Simulation summary

With r2SCAN+rVV10//rev-vdW-DF2, we obtain for COH(ads) → CO(ads) + H(ads) on clean Si-terminated ZrSi₂(021), axes c < a < b (remark: the same calculation in rev-vdW-DF2 missed its lab check) an activation energy (Ea) relative to the adsorbed reactant state of 0.63 eV. With RPBE//rev-vdW-DF2, we obtain for H atom transfer from adsorbed CH₃CHNCH₃ to the Al-terminated NiAl(100) surface, leaving CH₃CNCH₃* an activation energy (Ea) relative to the adsorbed reactant state of 0.44 eV and a transition-state energy referenced to the vapour-phase reactant of -0.96 eV. With RPBE//rev-vdW-DF2, we obtain for RuO(CH₂CHCHCH₂)* dissociation to Ru(CH₂CHCHCH₂)* + O* on O/Ru(101̄5) with an initial coverage of 8.9 O atoms/nm² (slab area 1.35 × 10⁻¹⁴ cm² per cell) (remark: the layer rearranges into a higher form than its reference, and a lower one may exist; the search may have missed a lower arrangement of the layer) an activation energy (Ea) relative to the adsorbed reactant state of 1.16 eV and a reverse Ea relative to isolated adsorbed products of 1.51 eV. Calculations on the reaction Rh(cod)(Cp)* → Rh(Cp)* + cod* on Rh(100) (cod: 1,5-cyclooctadiene) with RPBE//rev-vdW-DF2 (remark: a much lower path may exist; DFT didn't follow the whole path) yield an activation energy (Ea) relative to the adsorbed reactant state of 2.90 eV and a transition-state energy referenced to the vapour-phase reactant of 2.63 eV. With rev-vdW-DF2, we obtain for the reaction Sc(Me-amd)Cp2* → Sc(Me-amd)(Cp)* + (Cp)* on Al/Sc-terminated Al3Sc(111) precovered with 10.3 Sc per nm² (2.03 nm² cell, Me-amd: N,N'-dimethylacetamidinate) (remark: this method missed its lab check on clean surfaces' barriers; the program warned about an electronic state; an adsorbate's ring lies on the surface, and has nearly left its metal; an adsorbed state may be short-lived; it may split as it lands; the path may rise further; only an estimate, as no saddle converged) an activation energy (Ea) relative to the adsorbed reactant state of 0.09 eV. With rev-vdW-DF2, we obtain for the surface reaction CHCCCHO_ads → CHCCCH_ads + O_ads on single-crystal Ir(100) (remark: this method missed its lab check) an activation energy (Ea) relative to the adsorbed reactant state of 1.05 eV. With r2SCAN+rVV10//rev-vdW-DF2, we obtain for the reaction SiH4* → SiH3* + H* on Si-terminated CoSi2(111) precovered with 4.0 (Cp) per nm² (1.49 nm² cell) (remark: the same calculation in rev-vdW-DF2 missed its lab check on clean surfaces' barriers; the layer has a lower arrangement that the search missed; the barrier may be too high, as the path starts above the reactants' lowest state; the saddle has no imaginary mode on a rigid slab; the layer rearranges into a higher form than its reference, and a lower one may exist; DFT didn't follow the whole path) an activation energy (Ea) relative to the adsorbed reactant state of 0.61 eV and a transition-state energy referenced to the vapour-phase reactant of 0.34 eV. Calculations on MoOCl₃* → MoCl₃* + O* on Mo(110) already carrying 3.6 × 10¹⁴ C₂H₅/cm² (slab area 1.12 × 10⁻¹⁴ cm² per cell) with RPBE//rev-vdW-DF2 (remark: it may split as it lands; the layer rearranges into a higher form than its reference, and a lower one may exist; only an estimate, as no saddle converged) yield an activation energy (Ea) relative to the adsorbed reactant state of 0.43 eV. With r2SCAN+rVV10//rev-vdW-DF2, we obtain for the reaction SiH3N(CH3)2* → N(CH3)2* + SiH3* on Si-terminated IrSi(011) (axes b < a < c) precovered with 7.6 Cl per nm² (slab area 1.57 × 10⁻¹⁴ cm² per cell) (remark: the same calculation in rev-vdW-DF2 missed its lab check on clean surfaces' barriers; it may split as it lands; the layer rearranges into a higher form than its reference, and a lower one may exist) an activation energy (Ea) relative to the adsorbed reactant state of 1.97 eV. With optB88-vdW//rev-vdW-DF2, we obtain for the surface reaction Pt(cyclo[CCHCHCHCH])_ads → Pt_ads + cyclo[CCHCHCHCH]_ads on Pt(111) (remark: the same calculation in rev-vdW-DF2 missed its lab check; an adsorbate's ring lies on the surface, and has nearly left its metal; the saddle has no imaginary mode on a rigid slab) an activation energy (Ea) relative to the adsorbed reactant state of 0.92 eV. Calculations on Al–ligand bond scission in adsorbed Al(N(CH₃)₂)3Cl yielding surface-bound Al(N(CH₃)₂)2Cl and N(CH₃)₂ fragments on Al/Ru-terminated RuAl(110) with rev-vdW-DF2 (remark: this method missed its lab check) yield an activation energy (Ea) relative to the adsorbed reactant state of 0.36 eV. With RPBE//rev-vdW-DF2, we obtain for SiH₂C(CH₃)(NCH₃)₂* dissociation to SiHC(CH₃)(NCH₃)₂* and H* on NiSi(010) with mixed Ni/Si termination (indexed with b < a < c) an activation energy (Ea) relative to the adsorbed reactant state of 0.46 eV. Calculations on the reaction SiH3CH3* → CH3* + SiH3* on Si-terminated PtSi(011) (axes b < a < c) precovered with 15.8 Si per nm² (slab area 1.58 × 10⁻¹⁴ cm² per cell) with optB88-vdW//rev-vdW-DF2 (remark: the same calculation in rev-vdW-DF2 missed its lab check on clean surfaces' barriers; the search may have missed a lower arrangement of the layer) yield an activation energy (Ea) relative to the adsorbed reactant state of 1.85 eV and a transition-state energy referenced to the vapour-phase reactant of 1.43 eV. Calculations on the reaction HfH(NH2)Cl2* → Hf(NH2)Cl2* + H* on Hf/N-terminated HfN(100) with RPBE//rev-vdW-DF2 yield an activation energy (Ea) relative to the adsorbed reactant state of 1.52 eV. Calculations on AlH₃F* dissociation to AlH₂F* + H* on the (110) face of Al-terminated D0₂₃ (ZrAl3-type) ZrAl₃ with RPBE//rev-vdW-DF2 (remark: the saddle is mainly another motion than the bond's breaking) yield an activation energy (Ea) relative to the adsorbed reactant state of 0.03 eV. Calculations on the surface reaction SiClF(a) → SiF(a) + Cl(a) on the Si termination of HfSi(210) (unit cell axes b < c < a) with r2SCAN+rVV10//rev-vdW-DF2 (remark: the same calculation in rev-vdW-DF2 missed its lab check) yield an activation energy (Ea) relative to the adsorbed reactant state of 0.21 eV.